Simulation summary

Calculations on the reaction [C4H10O3Si]H* + HfCl4 → [C4H10O3Si]HfCl3* + HCl at a full inhibitor layer of butyltrihydroxysilane (bound by Si(nBu)(OH)3 + NH2* → SiC4H11O3* + NH3; 3.4 per nm²), less one molecule per cell, on a-Si3N4 with 4.3 NH2/nm² and 4.3 NH/nm² (1.16 nm² cell, gas at 10 Pa) with transition-state theory on ωB97M-V//r2SCAN+rVV10 (remark: not checked against measurements; its edge-sharing tetrahedra may be unusually reactive; no saddle was found; one patch of a glass that a learned potential made; the products lie above the transition state; the reference layer relaxed to a lower form; the slab has a lower form; with estimated vibrations) yield a base-10 logarithm of the reactive sticking coefficient, 250 °C of 0.0.